compound  symmetry  system  theory  remark  result
silver perrhenate  I4<sub>1</sub>/a, No. 88  (001) slab, 11.6 Å thick layer  MACE-MPA-0 (machine-learned potential)  -  γ<sub>surf</sub> 0.25 J/m^2
PdNiSi<sub>2</sub>  Pmm2, No. 25  -  SevenNet-l3i5 (machine-learned potential)  doubtful: it relaxed to a cell whose proportions differ from the given one's by over 8%  ΔH<sub>f</sub> -0.45 eV per atom
Bi<sub>3</sub>SbTe<sub>6</sub>  Pm, No. 6  2D slab, 3 layers thick  LDA  doubtful  electron affinity (EA) 4.79 eV
titanium oxybromide  Pmmn, No. 59  2D slab, 1-layer  vdW-DF-cx  -  mean density of states in a window of roughly ±0.2 eV centred on E<sub>F</sub> 0.509 states/eV per atom